Computed values

When the (11-20) surface of GaAlSb2 (R3m) (6.6 Å film) is calculated with RPBE, the electron affinity is 4.6 eV.

When a 2D sheet of rhombohedral ordered GaTe₀.₅Se₀.₅ (R3m) (3 layers thick) is calculated with PBE+D3(BJ) (remark: doubtful), the electron affinity is 4.7 eV.

When the (110) elpasolite CoNaRb₂F₆ surface (t_film = 6.1 Å) is calculated with rSCAN, the ionization energy is 6.3 eV.

We ran WC on the (110) surface of Mn2AuAl (Pmmm) (9.0 Å film) and found that its computed band gap is 0.0 eV.